First-principles data

Within DFT (r2SCAN), triclinic Rb2Rh(NO3)5·H2O (#2) is found to have a H 1s orbital occupancy per atom of 0.4, an occupied H 1s band center relative to the valence band maximum of -8.17 eV, an O 2p orbital occupancy per atom of 4.5 and an occupied O 2p band center relative to the valence band maximum of -3.78 eV.